PET-OMat-S+D3(BJ) (machine-learned potential) gives a sheet of GaScS3 (P3m1) (2 layers) a cleavage energy of 0.52 J/m2. GGA-PBE predicts that a (001) slab of W6Ta (C2/m) (21.1 Å film) (remark: doubtful: it includes the strain energy of another functional's geometry) has a surface energy of 3.98 J/m2. GGA-PBEsol gives In5AlP2As3Sb (P1) (remark: doubtful: the gap is so narrow that the bands may be crossed or inverted) a calculated band gap of 0.06 eV. SevenNet-0 (machine-learned potential) gives the (100) surface of PtNiAl2 (I4/mmm) (8.3 Å film) a surface energy of 1.04 J/m2.